Simulation summary

WHg7As8P8 (space group P1, No. 1) / r2SCAN+rVV10 / B_0 41 GPa
CrSnAsO6 (space group P312, No. 149) / r2SCAN+U / B_0 222 GPa
In7IrAs8S32 (space group I-4, No. 82) / r2SCAN+rVV10 / B_0 23 GPa
Sc3ZrN4 (space group Cmmm, No. 65) / r2SCAN+rVV10 / B_0 230 GPa
MnP-type IrSi (space group Pnma) / LDA / B_0 239 GPa
La3GaSi3 (space group Imm2, No. 44) / r2SCAN / B_0 75 GPa
Ni6InTe2 (space group I4mm, No. 107) / r2SCAN+rVV10 / B_0 126 GPa
Ag2BeSiS4 (space group I-4, No. 82) / r2SCAN / B_0 74 GPa
Gd3In5O12 (space group Ia-3d, No. 230) / r2SCAN / B_0 141 GPa
HfMnNi6 (space group Fm-3m, No. 225) / r2SCAN / B_0 187 GPa
MgZr30Sn18Si5 (space group R-3m) / r2SCAN / B_0 115 GPa
ZnHfO3 (space group R-3c) / r2SCAN / B_0 204 GPa